At the r²SCAN+rVV10 level, the reaction Si-O + CH3OH → Si-OCH3 + H-O of one molecule with one Si-O bond in Zn₂SiO₄ with an amorphous structure (site: 1.65 Å Si–O bond (typical), attacked Si CN 4 (O), leaving O with 1 Si and 2 Zn neighbours at 90° and 161° to the bond, molecule present, not yet reacted) (remark: a learned potential made the glass; other bonds change too) shows a partial charge of the attacked silicon from Bader analysis of 3.22 e, a Bader charge of the leaving oxygen of -1.47 e, an atoms-in-molecules (AIM) net charge of the molecule's oxygen of -1.23 e and a Bader charge q(H) of the transferred atom of 0.66 e.